Simulation summary

| Compound | Case | Method | Remark | hop distance over the barrier [Å] | net displacement of the most displaced host atom in the barrier-crossing event [Å] | ΔE‡ for that one hop from the shallower to the deeper site (coarser settings) [eV] | Single-jump Ea from the more stable side (coarser settings) [eV] |
|---|---|---|---|---|---|---|---|
| organosilicate glass (SiCOH) with one methyl group to each Si (modelled as Si22C22O33H66) | one Cl2 molecule, at one cell's bottleneck, centred 1.17 Å from the nearest atom of the undisturbed glass, closest contact Cl to H 2.51 Å | r2SCAN+rVV10 | the glass is a bond-switching model; for the intact gas, which may also react with the glass; one of the path's saddles is unconfirmed, so the barrier may be too low; the top is approximate, as no saddle converged | 4.9 | 3.3 | 0.25 | 0.77 |
| a-TiSi₂O₆ | one CH4 molecule, at one cell's bottleneck, in a ring of 3 Ti, 4 Si and 7 O atoms, centred 2.17 Å from the nearest atom of the undisturbed glass, closest contact H to O 2.09 Å | r2SCAN+rVV10 | a learned potential made the glass | 5.2 | 0.5 | 1.46 | 1.61 |
| a-Y₂Si₂O₇ | one N2 molecule, at one cell's bottleneck, in a ring of 3 Y, 2 Si and 5 O atoms, centred 1.74 Å from the nearest atom of the undisturbed glass, closest contact N to O 2.27 Å | r2SCAN+rVV10 | a learned potential made the glass; bonds of the glass change; a lower path may be missing | 4.6 | 0.7 | 1.85 | 2.04 |
| a-GeS₂ | one HCl molecule, at one cell's bottleneck, in a ring of 12 Ge and 12 S atoms, centred 2.68 Å from the nearest atom of the undisturbed glass, closest contact H to S 2.26 Å | r2SCAN+rVV10 | a learned potential made the glass; for the intact gas, which may also react with the glass; the top is approximate, as no saddle converged | 3.8 | 0.3 | 0.32 | 0.41 |
| a-GeSe | one He atom, at the bottleneck of one simulation cell, centered 2.15 Å from the nearest atom of the unperturbed glass, shortest guest–host contact He···Se 2.60 Å | r2SCAN+rVV10 | a learned potential made the glass | 4.9 | 0.2 | 0.20 | 0.39 |
| a-SnO₂ | one triplet O2 molecule, at one cell's bottleneck, in a ring of 5 Sn and 5 O atoms, centred 1.64 Å from the nearest atom of the undisturbed glass, closest contact O to O 2.04 Å | r2SCAN+rVV10 | a learned potential made the glass; the search can miss sites where the gas takes an electron or reacts; the gas is partly an ion, which semilocal DFT favours; some of the gas's spin passes to the glass; a lower path may be missing | 4.0 | 1.1 | 0.44 | 2.64 |